- Ca4LaSe5(001) (I4/mmm), 14.8 Å film: HISS mean density of states in a window of roughly ±0.2 eV centred on EF 0.130 states/eV per atom
- PtAu3(11-20) (R-3m), 7.1 Å film: HSE06 (remark: doubtful) mean density of states in a window of roughly ±0.2 eV centred on EF 0.322 states/eV per atom
- V5W2Cr (I4/mmm), (100) surface, 10.6 Å film: HSE06 mean density of states in a window of roughly ±0.2 eV centred on EF 0.813 states/eV per atom
- MgFe6Ge4, thin (0001)-oriented layer, about 13 Å thick (on the ordered crystal's own axes), with Pb for the outermost Ge: vdW-DF-C09 mean density of states in a window of roughly ±0.2 eV centred on EF 0.936 states/eV per atom, near-EF spin polarization -46.72 %, highest spin magnetic moment among all atomic sites 1.946 μB
- Co3NiO8 (R-3m), 2D sheet, 2 layers: r2SCAN-L mean density of states in a window of roughly ±0.2 eV centred on EF 0.570 states/eV per atom, near-EF spin polarization -88.44 %, highest spin magnetic moment among all atomic sites 0.699 μB
- Nb4InC2P(11-20) (P-6m2), 8.0 Å film: HSEsol mean density of states in a window of roughly ±0.2 eV centred on EF 0.449 states/eV per atom
- Cr2HfVN4(11-20) (R3m), 6.0 Å film: PBEsol mean density of states in a window of roughly ±0.2 eV centred on EF 0.549 states/eV per atom, near-EF spin polarization 5.99 %, highest spin magnetic moment among all atomic sites 1.691 μB
- RhCu2Al3 (P4/mmm), (110) surface, 10.7 Å film: HSE06 mean density of states in a window of roughly ±0.2 eV centred on EF 0.255 states/eV per atom